Calculated properties

We ran DFT-HSE06 on a nearest-neighbor Al_Zr–C_O pair in monoclinic zirconium oxide (P21/c, monoclinic) (charge 0, spin 1/2, on the O site with 3 Zr at a mean 2.09 Å, about C1 symmetry, nucleus: Zr with 7 O at 2.03 to 2.34 Å, 3.31 Å from the atom with the most spin) (remark: this charge is never the stable one; the isotropic part is numerically unsure by about 3 MHz; the isotropic part lacks core polarization) and found that its isotropic hyperfine parameter a for zirconium-91 is -8.77 MHz.